Computed values

Task: estimate the DFT-r2SCAN result for a Fe5Ni7(100) slab (P4/mmm).
Answer: surface energy 2.59 J/m2

When SiC (hexagonal, P63mc) is measured, the mean surface energy is 3 J/m².
Task: estimate the DFT-r2SCAN result for the (111) surface of 3C-SiC (F-43m) (remark: may be polar).
Answer: surface energy 4.25 J/m2

Task: estimate the r2SCAN+rVV10 result for a GeSb4Se4(10-13) slab (P-3m1).
Answer: surface energy 0.47 J/m2

Task: estimate the DFT-r2SCAN result for the (13-41) surface of Li6CuGa2 (R-3m).
Answer: surface energy 0.78 J/m2

Q: What does DFT-r2SCAN give for a CaNi4As2(211) slab (P42/mnm) (ISPIN = 1)?
A: The surface energy is 1.25 J/m2.

Task: estimate the DFT-r2SCAN result for a Mg3Rh3Ge(11-20) slab (R-3m).
Answer: surface energy 1.50 J/m2

Task: estimate the DFT-r2SCAN result for the (111) surface of Mg2FeH6 (Fm-3m) (no spin).
Answer: surface energy 0.64 J/m2

Task: estimate the DFT-r2SCAN result for a CaNi2Ge2(105) slab (I4/mmm) (ISPIN = 1).
Answer: surface energy 1.16 J/m2

Q: What does DFT-r2SCAN give for a cubic pyrochlore Sc2Ge2O7(331) slab?
A: The surface energy is 1.66 J/m2.

Task: estimate the DFT-r2SCAN result for a Sc2Au(010) slab (Pnma).
Answer: surface energy 1.51 J/m2

Task: estimate the DFT-r2SCAN result for the (001) surface of BaPd2In (Pmmn).
Answer: surface energy 0.47 J/m2

Q: What does r2SCAN+D4 give for a C3N3Cl3(111) slab (C2/c)?
A: The surface energy is 0.11 J/m2.

Q: What does DFT-r2SCAN give for a LiTl2InF6(100) slab (Fm-3m)?
A: The surface energy is 0.33 J/m2.

Task: estimate the r2SCAN+rVV10 result for an AgZn2AlTe4(001) slab (I-42m).
Answer: surface energy 0.48 J/m2

Q: What does DFT-r2SCAN give for a FeSiB(130) slab (Cmcm)?
A: The surface energy is 0.78 J/m2.

Task: estimate the DFT-r2SCAN result for a Zr2Zn(213) slab (I4/mmm).
Answer: surface energy 1.77 J/m2

Q: What does DFT-r2SCAN give for the (112) surface of Na2Mo2O7 (Cmce)?
A: The surface energy is 0.48 J/m2.

Q: What does DFT-r2SCAN give for a G-phase Hf6Co16Si7(311) slab?
A: The surface energy is 2.75 J/m2.

Q: What does DFT-r2SCAN give for an Ag2BeSiS4(101) slab (I-4)?
A: The surface energy is 0.47 J/m2.

Task: estimate the DFT-r2SCAN result for the (100) surface of SrFeSbO5 (C2/c).
Answer: surface energy 1.03 J/m2

Q: What does DFT-r2SCAN give for the (01-12) surface of Na4Pt3O8 (R-3m) (remark: may be polar)?
A: The surface energy is 1.09 J/m2.

Task: estimate the DFT-r2SCAN result for a Cd2Ge2As3P(10-1) slab (C2).
Answer: surface energy 0.73 J/m2

Q: What does DFT-r2SCAN give for the (011) surface of Na2NiSe2 (Cmc21) (no spin) (remark: may be polar)?
A: The surface energy is 0.50 J/m2.

Q: What does DFT-r2SCAN give for a Sr2Mg3H10(110) slab (C2/m)?
A: The surface energy is 0.64 J/m2.